Simulation summary

Q: What does r²SCAN give for a (101)-oriented surface of orthorhombic TaNiB₂ (Pnma) (non-spin-polarized)?
A: The E_surf is 3.1 J m⁻².

Q: What does r²SCAN give for a (001)-oriented surface of tetragonal MgZn₂Be₂Te₅ (P4̄m2)?
A: The E_surf is 0.5 J m⁻².

Task: estimate the r²SCAN result for a (101)-oriented surface of weberite-type La₃TaO₇ (Cmcm).
Answer: E_surf 0.9 J m⁻²

Q: What does r²SCAN give for a (022̄1)-oriented surface of rhombohedral Mg₁₃InTe₇Se₇ (R3)?
A: The E_surf is 0.5 J m⁻².

Q: What does r²SCAN give for a (010)-oriented surface of triclinic Mg₁₁Cd₆Zn₁₂GeSe₃₀ (P1)?
A: The E_surf is 0.4 J m⁻².

Task: estimate the r2SCAN+rVV10 result for a (110)-oriented surface of wurtzite-derived zinc titanium nitride (remark: may be polar).
Answer: E_surf 2.0 J m⁻²

Q: What does r2SCAN+rVV10 give for a (0001)-oriented surface of rhombohedral Ba₂CaB₂N₄ (R3̄m) (remark: may be polar)?
A: The E_surf is 1.2 J m⁻².

Q: What does r²SCAN give for a (110)-oriented surface of tetragonal Ra₉Sn₄O₁₇ (I4̄) (alternative slab cut) (remark: may be polar)?
A: The E_surf is 0.8 J m⁻².

Task: estimate the r²SCAN result for a (331)-oriented surface of cubic Ru₂AlSi (Fm3̄m).
Answer: E_surf 2.5 J m⁻²

Task: estimate the r²SCAN result for a (111̄)-oriented surface of monoclinic Mo₁₅N₁₆ (Cm).
Answer: E_surf 2.3 J m⁻²

Q: What does r²SCAN give for a (100)-oriented surface of orthorhombic K₂MoTe₂ (Cmce)?
A: The E_surf is 0.1 J m⁻².

Q: What does r²SCAN give for a (001)-oriented surface of monoclinic CuAl₃PN₅ (P2₁)?
A: The E_surf is 2.1 J m⁻².

Q: What does r²SCAN give for the (001) surface of Ir6BeZnGa4 (P4mm)?
A: The E_surf is 2.0 J m⁻².

Task: estimate the r²SCAN result for a (110)-oriented surface of monoclinic NaAu₃Hf₂O₆ (C2/m).
Answer: E_surf 0.8 J m⁻²

Q: What does r²SCAN give for a (011̄5)-oriented surface of rhombohedral Au₂AlO₂ (R3̄m)?
A: The E_surf is 1.3 J m⁻².

Q: What does GGA-PBEsol give for a (100)-oriented surface of half-Heusler TaCoSn (F4̄3m) (non-spin-polarized)?
A: The E_surf is 2.5 J m⁻².

Task: estimate the rev-vdW-DF2 result for a (011̄1)-oriented surface of trigonal InTe₂ (P3̄m1).
Answer: E_surf 0.4 J m⁻²

Q: What does r²SCAN give for a (021)-oriented surface of orthorhombic Hf₃TaO₆ (Cmm2)?
A: The E_surf is 1.4 J m⁻².

Q: What does r2SCAN+rVV10 give for a (210)-oriented surface of cubic Sr₆Ca₃Sn₇Se₁₆ (Pm3̄n)?
A: The E_surf is 0.6 J m⁻².

Q: What does r²SCAN give for a (310)-oriented surface of tetragonal Li₈Sr (I4/mmm) (remark: perhaps lowered by a distortion)?
A: The E_surf is 0.4 J m⁻².

Task: estimate the r²SCAN result for a (11̄0)-oriented surface of triclinic Tl₁₁AuPa₄F₃₂ (P1).
Answer: E_surf 0.2 J m⁻²

Q: What does r²SCAN give for a (011)-oriented surface of orthorhombic Hg₅Ga₁₆Ge₃As₂₄ (Pmm2)?
A: The E_surf is 0.7 J m⁻².

Task: estimate the r²SCAN result for a (100)-oriented surface of cubic ZrNi₄In (F4̄3m).
Answer: E_surf 1.9 J m⁻²

Q: What does r²SCAN give for a (102)-oriented surface of tetragonal Bi₂P₃N₇ (P4̄2₁m)?
A: The E_surf is 0.7 J m⁻².

Task: estimate the r²SCAN result for a (112)-oriented surface of orthorhombic Fe₃Co₅ (Cmmm).
Answer: E_surf 2.8 J m⁻²

Q: What does r2SCAN+rVV10 give for a (110)-oriented surface of tetragonal Li₇BiS₂ (I4₁md)?
A: The E_surf is 0.6 J m⁻².

Task: estimate the r2SCAN+rVV10 result for a (011̄2)-oriented surface of trigonal YInP₂ (P3m1).
Answer: E_surf 1.0 J m⁻²

Task: estimate the r²SCAN result for the (011) surface of SrCaMgTeO6 (Pc).
Answer: E_surf 1.4 J m⁻²

Q: What does r2SCAN+rVV10 give for a (331)-oriented surface of cubic HfPtSn (F4̄3m) (remark: may be polar)?
A: The E_surf is 2.2 J m⁻².

Task: estimate the r2SCAN+rVV10 result for a (011̄3)-oriented surface of trigonal Mg₂SI₂ (P3̄m1).
Answer: E_surf 0.2 J m⁻²

Q: What does r2SCAN+rVV10 give for a (101̄1)-oriented surface of hexagonal PdXe₃₅ (P6̄m2) (remark: perhaps lowered by a distortion)?
A: The E_surf is 0.0 J m⁻².

Q: What does r²SCAN give for the (11-23) surface of Ag6Ga7O14 (R-3)?
A: The E_surf is 1.1 J m⁻².